First-principles data

clinoenstatite-type magnesium metagermanate by DFT (r2SCAN) → heat capacity per unit mass at constant volume and 298 K 0.611 J g⁻¹ K⁻¹
zircon-type scandium orthovanadate [I4_1/amd, tetragonal] by DFT (r2SCAN) → heat capacity per unit mass at constant volume and 298 K 0.684 J g⁻¹ K⁻¹
rhenium nitride tetrachloride [I4, tetragonal] by r2SCAN+rVV10 → heat capacity per unit mass at constant volume and 298 K 0.376 J g⁻¹ K⁻¹
high-pressure delta-divanadium pentoxide by DFT (r2SCAN) → heat capacity per unit mass at constant volume and 298 K 0.678 J g⁻¹ K⁻¹
rock-salt magnesium selenide by DFT (r2SCAN) → heat capacity per unit mass at constant volume and 298 K 0.455 J g⁻¹ K⁻¹
Ag2 Ge1 Pb1 S4 [Ama2, orthorhombic] by DFT (r2SCAN) → heat capacity per unit mass at constant volume and 298 K 0.297 J g⁻¹ K⁻¹
Cl8 N1 W2 [P-1, triclinic] by r2SCAN+U+rVV10 → heat capacity per unit mass at constant volume and 298 K 0.369 J g⁻¹ K⁻¹
Hf1 S5 Se1 Zr1 [Pm, monoclinic] by r2SCAN+rVV10 → heat capacity per unit mass at constant volume and 298 K 0.351 J g⁻¹ K⁻¹
ordered Sr0.25Ca0.75O [Pm-3m, cubic] by DFT (r2SCAN) → heat capacity per unit mass at constant volume and 298 K 0.632 J g⁻¹ K⁻¹
orthorhombic PMW by DFT (r2SCAN) → heat capacity per unit mass at constant volume and 298 K 0.280 J g⁻¹ K⁻¹
B2 Ca1 O6 Sn1 [R-3, rhombohedral] by DFT (r2SCAN) → heat capacity per unit mass at constant volume and 298 K 0.567 J g⁻¹ K⁻¹
Br6 In2 Pa1 [P2_1/c, monoclinic] by r2SCAN+rVV10 → heat capacity per unit mass at constant volume and 298 K 0.235 J g⁻¹ K⁻¹
Co2 Ga1 Sb1 V2 [I-42d, tetragonal] by DFT (r2SCAN) → heat capacity per unit mass at constant volume and 298 K 0.329 J g⁻¹ K⁻¹
Cd1 Cu2 Ge1 S3 Se1 [Cm, monoclinic] by DFT (r2SCAN) → heat capacity per unit mass at constant volume and 298 K 0.377 J g⁻¹ K⁻¹
F2 Ga2 O4 Si1 [Pnma, orthorhombic] by DFT (r2SCAN) → heat capacity per unit mass at constant volume and 298 K 0.581 J g⁻¹ K⁻¹
As2 Ba1 Mg1 Sr1 [Cmc2_1, orthorhombic] by r2SCAN+rVV10 → heat capacity per unit mass at constant volume and 298 K 0.299 J g⁻¹ K⁻¹
Pb2Ti4O9F2 [C2/m] by DFT (r2SCAN) → heat capacity per unit mass at constant volume and 298 K 0.426 J g⁻¹ K⁻¹
Mn1 Se4 Y2 [Fd-3m, cubic] by r2SCAN+rVV10 → heat capacity per unit mass at constant volume and 298 K 0.305 J g⁻¹ K⁻¹
monocalcium dialuminate [C2/c, monoclinic] by DFT (r2SCAN) → heat capacity per unit mass at constant volume and 298 K 0.762 J g⁻¹ K⁻¹
K2CuNbS4 [Fddd] by r2SCAN+rVV10 → heat capacity per unit mass at constant volume and 298 K 0.503 J g⁻¹ K⁻¹
As2 Ba4 Se1 [Fd-3m, cubic] by r2SCAN+rVV10 → heat capacity per unit mass at constant volume and 298 K 0.220 J g⁻¹ K⁻¹
Ba1 O8 Se2 Zn1 [R-3, rhombohedral] by DFT (r2SCAN) → heat capacity per unit mass at constant volume and 298 K 0.457 J g⁻¹ K⁻¹
SrNiTeO6 [P312] by r2SCAN+U → heat capacity per unit mass at constant volume and 298 K 0.437 J g⁻¹ K⁻¹
potassium tetrahydroaluminate [Pnma, orthorhombic] by DFT (r2SCAN) → heat capacity per unit mass at constant volume and 298 K 1.20 J g⁻¹ K⁻¹